Ta2Nb2CN3 (C2/m) was studied in MACE-MPA-0 (machine-learned potential), where its bulk modulus equals 323 GPa.
tetragonal NiCuAl2 (P4/mmm) was studied in PET-OMat-S (machine-learned potential), where its bulk modulus equals 137 GPa.
Within PET-MAD-S 1.6 (machine-learned potential), monoclinic Si7Ge3CSn3 (Cm) is found to have a bulk modulus of 75 GPa.
Within SevenNet-l3i5 (machine-learned potential), trigonal Ga3Al3P2As4 (P3m1) is found to have a bulk modulus of 67 GPa.
tetragonal ordered Hf0.25Zr0.5Ti0.25N (P4/mmm) was studied in DFT (PBE), where its bulk modulus equals 258 GPa.
trigonal MgHg3SO3 (P3m1) was studied in DFT (PBEsol), where its bulk modulus equals 81 GPa.
Within PET-OMat-S (machine-learned potential), orthorhombic RuNiSi2 (Pmn21) is found to have a bulk modulus of 190 GPa.
Within PET-MAD-S 1.6+D3(BJ) (machine-learned potential), monoclinic ordered BiSbSe0.5Te2.5 (C2/m) is found to have a bulk modulus of 30 GPa.
Within revPBE+D3(BJ), tetragonal ordered Cs0.5Li0.5Br0.5Cl0.5 (P4/nmm) is found to have a bulk modulus of 16 GPa.
Within PET-MAD-S 1.6 (machine-learned potential), monoclinic In6P5As (Cm) is found to have a bulk modulus of 63 GPa.
triclinic YScTa2O8 (P1) was studied in MACE-MPA-0 (machine-learned potential), where its bulk modulus equals 174 GPa.
monoclinic Si3Sn2Ge (Cm) was studied in GFN1-xTB (tight binding), where its bulk modulus equals 74 GPa.
triclinic Li2CuMoWO8 (P1) was studied in DFT (PBE), where its bulk modulus equals 69 GPa.
NbFeCoSi (F-43m) was studied in DFT (PBEsol), where its bulk modulus equals 238 GPa.
cubic Y4P3N (Pm-3m) was studied in DFT (PBE), where its bulk modulus equals 93 GPa.
monoclinic AlInGa4As6 (Cm) was studied in DFT (PBEsol), where its bulk modulus equals 67 GPa.